DFT results

NbGaBr6 (space group R-3) by GGA-PBEsol -> elastic stiffness coefficient c13 7.97 GPa, elastic stiffness coefficient c33 25.60 GPa, elastic stiffness coefficient c44 11.93 GPa, Poisson's ratio ν_H in the Hill approximation 0.221, polycrystalline longitudinal elastic wave velocity v_l 2.313 km s⁻¹, polycrystalline shear wave velocity 1.385 km s⁻¹
SrLa2Te2F4 (space group I4/mmm) by GGA-PBEsol -> elastic stiffness coefficient c13 52.45 GPa, elastic stiffness coefficient c33 103.4 GPa, elastic stiffness coefficient c44 41.92 GPa, Poisson's ratio ν_H in the Hill approximation 0.271, polycrystalline longitudinal elastic wave velocity v_l 4.499 km s⁻¹, polycrystalline shear wave velocity 2.522 km s⁻¹
SrZn2P2 (space group I4/mmm) by SOGGA11 -> elastic stiffness coefficient c13 25.28 GPa, elastic stiffness coefficient c33 92.42 GPa, elastic stiffness coefficient c44 1.69 GPa, Poisson's ratio ν_H in the Hill approximation 0.383
Nb2CuC (space group R-3m) by HSE -> elastic stiffness coefficient c13 114.6 GPa, elastic stiffness coefficient c33 212.4 GPa, elastic stiffness coefficient c44 98.04 GPa, Poisson's ratio ν_H in the Hill approximation 0.265, polycrystalline longitudinal elastic wave velocity v_l 6.152 km s⁻¹, polycrystalline shear wave velocity 3.478 km s⁻¹
YLuAl2O6 (space group R-3) by GGA-PBEsol -> elastic stiffness coefficient c13 79.96 GPa, elastic stiffness coefficient c33 253.1 GPa, elastic stiffness coefficient c44 65.41 GPa, Poisson's ratio ν_H in the Hill approximation 0.276, polycrystalline longitudinal elastic wave velocity v_l 6.955 km s⁻¹, polycrystalline shear wave velocity 3.869 km s⁻¹
Rh2PdSb (space group I4/mmm) by GGA-PBEsol -> elastic stiffness coefficient c13 198.6 GPa, elastic stiffness coefficient c33 266.1 GPa, elastic stiffness coefficient c44 100.3 GPa, direction-averaged ω_p 4.966 eV, free-carrier plasma energy in the ab plane 4.428 eV, Drude plasma frequency for light polarized along c 5.897 eV
GdPt5Al2 (space group I4/mmm) by r²SCAN -> elastic stiffness coefficient c13 149.0 GPa, elastic stiffness coefficient c33 251.7 GPa, elastic stiffness coefficient c44 79.75 GPa, largest local spin magnetic moment μ_spin 7.040 μ_B, Poisson's ratio ν_H in the Hill approximation 0.336, polycrystalline longitudinal elastic wave velocity v_l 4.238 km s⁻¹
CsPS2 (space group R-3m) by GGA-PBEsol -> elastic stiffness coefficient c13 27.81 GPa, elastic stiffness coefficient c33 118.2 GPa, elastic stiffness coefficient c44 32.21 GPa, Poisson's ratio ν_H in the Hill approximation 0.216, polycrystalline longitudinal elastic wave velocity v_l 4.862 km s⁻¹, polycrystalline shear wave velocity 2.925 km s⁻¹
Ca2ScBiO6 (space group R-3) by r²SCAN -> elastic stiffness coefficient c13 77.77 GPa, elastic stiffness coefficient c33 155.1 GPa, elastic stiffness coefficient c44 70.75 GPa, Poisson's ratio ν_H in the Hill approximation 0.272, polycrystalline longitudinal elastic wave velocity v_l 6.424 km s⁻¹, polycrystalline shear wave velocity 3.598 km s⁻¹
manganese disilicide (MnSi2) (space group P6_222) by GGA-PBEsol -> elastic stiffness coefficient c13 140.0 GPa, elastic stiffness coefficient c33 349.6 GPa, elastic stiffness coefficient c44 78.28 GPa, largest local spin magnetic moment μ_spin 1.063 μ_B, Poisson's ratio ν_H in the Hill approximation 0.279, polycrystalline longitudinal elastic wave velocity v_l 8.072 km s⁻¹
Cd4Zn2S3Se3 (space group P3m1) by GGA-PBEsol -> elastic stiffness coefficient c13 42.19 GPa, elastic stiffness coefficient c33 107.4 GPa, elastic stiffness coefficient c44 15.91 GPa, Poisson's ratio ν_H in the Hill approximation 0.356, polycrystalline longitudinal elastic wave velocity v_l 4.036 km s⁻¹, polycrystalline shear wave velocity 1.908 km s⁻¹
WCu2In (space group P4/mmm) by HSE -> elastic stiffness coefficient c13 132.2 GPa, elastic stiffness coefficient c33 162.6 GPa, elastic stiffness coefficient c44 104.5 GPa, Poisson's ratio ν_H in the Hill approximation 0.314, polycrystalline longitudinal elastic wave velocity v_l 4.510 km s⁻¹, polycrystalline shear wave velocity 2.349 km s⁻¹
Mg2PtPd (space group P4/mmm) by GGA-PBEsol -> elastic stiffness coefficient c13 106.6 GPa, elastic stiffness coefficient c33 141.7 GPa, elastic stiffness coefficient c44 80.03 GPa, Poisson's ratio ν_H in the Hill approximation 0.308, polycrystalline longitudinal elastic wave velocity v_l 4.519 km s⁻¹, polycrystalline shear wave velocity 2.380 km s⁻¹
RbTaSe2 (space group P-6m2) by GGA-PBEsol -> elastic stiffness coefficient c13 34.98 GPa, elastic stiffness coefficient c33 122.2 GPa, elastic stiffness coefficient c44 36.46 GPa, Poisson's ratio ν_H in the Hill approximation 0.254, polycrystalline longitudinal elastic wave velocity v_l 3.902 km s⁻¹, polycrystalline shear wave velocity 2.241 km s⁻¹
YLaAl2O6 (space group R-3) by GGA-PBEsol -> elastic stiffness coefficient c13 71.64 GPa, elastic stiffness coefficient c33 263.3 GPa, elastic stiffness coefficient c44 45.87 GPa, Poisson's ratio ν_H in the Hill approximation 0.297, polycrystalline longitudinal elastic wave velocity v_l 7.119 km s⁻¹, polycrystalline shear wave velocity 3.822 km s⁻¹
Cs2CaH2F2 (space group I4/mmm) by GGA-PBEsol -> elastic stiffness coefficient c13 9.80 GPa, elastic stiffness coefficient c33 35.11 GPa, elastic stiffness coefficient c44 8.05 GPa, Poisson's ratio ν_H in the Hill approximation 0.264, polycrystalline longitudinal elastic wave velocity v_l 3.431 km s⁻¹, polycrystalline shear wave velocity 1.942 km s⁻¹
CsRb3S2 (space group P-4m2) by WC -> elastic stiffness coefficient c13 10.08 GPa, elastic stiffness coefficient c33 30.24 GPa, elastic stiffness coefficient c44 5.90 GPa, Poisson's ratio ν_H in the Hill approximation 0.309, polycrystalline longitudinal elastic wave velocity v_l 2.888 km s⁻¹, polycrystalline shear wave velocity 1.519 km s⁻¹
TaNiGa (space group P-6m2) by GGA-PBEsol -> elastic stiffness coefficient c13 128.8 GPa, elastic stiffness coefficient c33 310.3 GPa, elastic stiffness coefficient c44 89.39 GPa, Poisson's ratio ν_H in the Hill approximation 0.296, polycrystalline longitudinal elastic wave velocity v_l 5.166 km s⁻¹, polycrystalline shear wave velocity 2.781 km s⁻¹
CsCl3 (space group R-3m) by GGA-PBEsol -> elastic stiffness coefficient c13 1.69 GPa, elastic stiffness coefficient c33 40.04 GPa, elastic stiffness coefficient c44 3.22 GPa, Poisson's ratio ν_H in the Hill approximation 0.294, polycrystalline longitudinal elastic wave velocity v_l 2.476 km s⁻¹, polycrystalline shear wave velocity 1.337 km s⁻¹
IrSF (space group P3m1) by optPBE-vdW -> elastic stiffness coefficient c13 23.84 GPa, elastic stiffness coefficient c33 38.86 GPa, elastic stiffness coefficient c44 16.16 GPa, Poisson's ratio ν_H in the Hill approximation 0.251
TlGa3Al2P6 (space group P3m1) by GGA-PBEsol -> elastic stiffness coefficient c13 38.48 GPa, elastic stiffness coefficient c33 171.5 GPa, elastic stiffness coefficient c44 35.18 GPa, Poisson's ratio ν_H in the Hill approximation 0.267, polycrystalline longitudinal elastic wave velocity v_l 5.680 km s⁻¹, polycrystalline shear wave velocity 3.201 km s⁻¹
NaLiBe2Sb2 (space group P-3m1) by GGA-PBEsol -> elastic stiffness coefficient c13 13.44 GPa, elastic stiffness coefficient c33 44.65 GPa, elastic stiffness coefficient c44 13.40 GPa, Poisson's ratio ν_H in the Hill approximation 0.230, polycrystalline longitudinal elastic wave velocity v_l 4.190 km s⁻¹, polycrystalline shear wave velocity 2.482 km s⁻¹
Na2InScS4 (space group P-3m1) by HSE -> elastic stiffness coefficient c13 22.86 GPa, elastic stiffness coefficient c33 95.57 GPa, elastic stiffness coefficient c44 15.23 GPa, Poisson's ratio ν_H in the Hill approximation 0.283, polycrystalline longitudinal elastic wave velocity v_l 5.209 km s⁻¹, polycrystalline shear wave velocity 2.867 km s⁻¹
TaIr2Cu (space group I4/mmm) by HSE -> elastic stiffness coefficient c13 263.4 GPa, elastic stiffness coefficient c33 365.1 GPa, elastic stiffness coefficient c44 159.8 GPa, Poisson's ratio ν_H in the Hill approximation 0.328, polycrystalline longitudinal elastic wave velocity v_l 4.896 km s⁻¹, polycrystalline shear wave velocity 2.476 km s⁻¹